Ge migration by the vacancy mechanism in NbSi2 [P6222] (on Si's site, paired with a vacancy of Si) was studied in PBEsol on r²SCAN geometries (remark: not checked against measurements), where its vacancy–solute binding energy, positive for attraction equals 0.17 eV.

Within DFT-r2SCAN, potassium diffusion via vacancies in cubic titanium nitride (TiN) [#225] (on Ti's site, paired with a vacancy of Ti) (remark: not checked against measurements) is found to have a vacancy–solute binding energy, positive for attraction of 0.01 eV.